We ran r2SCAN ΔSCF on r2SCAN+rVV10 geometries on an O atom (bonded to C, and to Ir of the surface) of intact adsorbed Mo(CO)6 on Ir(111) with a quarter monolayer of O adsorbed at fcc hollows in a (2×2) pattern (coverage 0.98 × 10¹⁴ cm⁻²) (remark: not checked against measurements; partly dissociated, with a bond stretched by over 18%; at best metastable, as a reacted form is lower; a bond of the surface opens) and found that its O 1s XPS chemical shift (work function of the adsorbate-free surface added) from O bound to C in gas-phase molybdenum hexacarbonyl is -2.34 eV, its initial-state part of the O 1s shift (relative to O bonded to C in gaseous hexacarbonylmolybdenum, after adding the adsorbate-free surface's work function) is -0.03 eV and its final-state (screening) part of the O 1s shift (relative to O bonded to C in gaseous hexacarbonylmolybdenum, after adding the adsorbate-free surface's work function) is -2.31 eV.
We ran PBEsol ΔSCF on r2SCAN geometries on an arsenic-for-aluminum substitution in α-Al2O3 (charge +2, atom: O with 1 As at 1.80 Å and 3 Al at 1.93 to 2.12 Å, 1.8 Å from the defect) (remark: such values missed their lab check) and found that its change in oxygen 1s binding energy from its perfect-crystal value is 1.62 eV.
We ran HSE06 ΔSCF on r2SCAN geometries on O on Se's site next to O on Se's site in 2H-WSe2 (P63/mmc) (2H polytype, at the measured lattice, charge 0, atom: O with 3 W at 2.07 Å and 1 O at 2.35 Å, part of the defect) (remark: such values missed their lab check) and found that its O 1s core-level binding energy shift relative to substitutional O on the Se site in charge state 0 is -0.02 eV.
We ran LAK ΔSCF on r2SCAN geometries on an O atom (neighbours Zn at 1.88 Å (which has 2 O), Zn at 1.89 Å (4 O), In at 2.14 Å (5 O); 3.3 Å from the defect) at an O vacancy (charge 0; the missing O was bonded to 2 In, 1 Ga and 1 Zn; nearest metals Zn at 1.5 Å, Ga at 1.6 Å, In at 2.3 Å, In at 2.6 Å and Zn at 3.8 Å) in amorphous InGaZnO4 of low density (5.53 g/cm³) (remark: not checked against measurements; a learned potential made the glass) and found that its O 1s core-level shift (CLS) from the mean O binding energy in the pristine film is -0.42 eV.
When an O atom (bonded to 4 Zr at 2.13 to 2.34 Å; 4.5 Å into the monoclinic ZrO2(010) from the electrode's outer plane) in a stack of monoclinic ZrO2(010) between TiN(001) electrodes with 5.5 more O per nm² is calculated with r2SCAN ΔSCF (remark: atoms' shifts narrowly missed their lab check; one small model of the interface; the shift's zero is unsure by a few tenths of an eV), the ΔBE(O 1s) vs. the mean in monoclinic ZrO2(010) at 3–5.5 Å from the metal is 0.31 eV.
We ran LAK ΔSCF on r2SCAN geometries on an O atom (of a hydroxyl; neighbours Zn at 2.05 Å (which has 4 O), Zn at 2.23 Å (4 O), In at 2.29 Å (6 O), Zn at 2.44 Å (5 O); H at 0.972 Å; 0.97 Å from the defect) at interstitial H (charge +1; as a hydroxyl; nearest metals Zn at 2.4 Å, Zn at 2.6 Å, Zn at 2.6 Å, In at 2.7 Å and Zn at 2.8 Å) in amorphous indium zinc oxide with an atomic In:Zn ratio of 1:2 (remark: a learned potential made the glass; without the cell's charged background, about 0.2 eV higher per unit of positive charge) and found that its O 1s core-level shift (CLS) from the mean O binding energy in the pristine film is 2.28 eV.
When an O atom (neighbours Ga at 1.86 Å (which has 5 O), In at 2.08 Å (5 O), In at 2.13 Å (6 O), In at 2.48 Å (6 O); 2.78 Å from the defect) at an O vacancy holding two H (charge 0; as two H on metals; the missing O was bonded to 1 In and 2 Ga; nearest metals Ga at 1.8 Å, In at 2.1 Å, Ga at 2.9 Å, Ga at 3.0 Å and Ga at 3.3 Å) in amorphous indium gallium oxide with an atomic In:Ga ratio of 1:1 is calculated with HSE06 ΔSCF on r2SCAN geometries (remark: not checked against measurements; a learned potential made the glass; includes a lasting rearrangement of the glass), the O 1s core-level shift (CLS) from the mean O binding energy in the pristine film is -0.36 eV.
We ran r2SCAN ΔSCF on an arsenic-for-gallium substitution in beta-Ga2O3 (charge +2, on the Ga site with 4 O at 1.84 to 1.87 Å, atom: O with 1 As at 1.71 Å and 1 Ga at 2.12 Å, 1.7 Å from the defect) (remark: such values missed their lab check) and found that its oxygen 1s core-electron binding energy minus its value at the same site in the defect-free lattice is 1.83 eV, its ΔEB(O 1s) relative to the perfect-crystal O site average is 1.93 eV, its initial-state contribution to the O 1s core-level shift relative to the same site in the perfect crystal is 1.77 eV and its final-state term of the O 1s CLS (referenced to the equivalent site in the defect-free bulk) is 0.06 eV.